Computed values

Within HSE06, argon at an interstitial site in tetragonal MgZnSe2 (#115) (alloy with an ordered atomic arrangement) is found to have a minimum Ar–Zn interatomic distance in charge state +2 of 2.74 Å and a minimum Ar–Mg interatomic distance in charge state 0 of 2.52 Å.